| compound | system | functional | result |
|---|---|---|---|
| second transition state in the aqueous cleavage of the Si-F bond of Si(OH)3-F by water | 1 further explicit water, in pure water, associative path; at this point: Si-F breaks and 2 H transfers | B3LYP-D4/C-PCM | d(Si–F) for the bond to the leaving group 2.022 Å; abs(ν$_{imag}$) 192 cm⁻¹ |
| the reactant complex of the gas-phase reaction WF6 + Si(NH2)(OSiH3)3 → W(NH2)F5 + SiF(OSiH3)3 | singlet; second reactant: a molecular model of an amino group on oxide; surface modeled: silicon oxynitride | ωB97X-D3(BJ) | d(Si–F) for the bond formed by the reaction 2.79 Å; MBO(Si–F) for the bond formed during the reaction 0.03 |